Hf2ZrPtS8 (P-1)
functional: PBE+D3(BJ)
theoretical band gap: 0.50 eV

HfVTe4 (P2/m, #10), two-dimensional (2D) nanosheet, thickness 1 layer
functional: LDA (VWN)
theoretical band gap: 0.00 eV

Ti2SiGe(010) (P21/m, #11), 7.3 Å thick layer
functional: DFT-PBEsol
theoretical band gap: 0.00 eV

GaP(110), 3.8 Å thick layer
functional: DFT-PBEsol
theoretical band gap: 1.75 eV
experimental value: bulk GaP (F-43m): band gap 2.24 eV (300 K)